Simulation summary

ZnHfO₃ (R3c), -0.75% axial strain in the [11̄00] direction | DFT (PBEsol) (remark: without LO-TO splitting) | top zone-centre optical mode 747 cm-1
Y2NiZn (Fm-3m) | hybrid DFT (HSE06) | density of states N(E) averaged over approximately EF ± 0.2 eV 0.479 states/eV per atom | ⟨vF⟩ 5.458 10⁵ m/s
LiMgGaO₃ (Imm2) | RPA@r2SCAN | formation enthalpy -2.49 eV/atom
GaAl2BAs4 (P3m1) | DFT-LDA | bulk elastic modulus 84 GPa